h-BN, defect pair of a B antisite on the N site and a N antisite on the B site, at the measured lattice, charge +1, spin 1/2, about Cs symmetry, nucleus: N with 3 B at 1.41 to 1.46 Å, 2.92 Å from the atom with the most spin by HSE06 → p contribution to the site's PAW-sphere spin magnetisation 0.043 electrons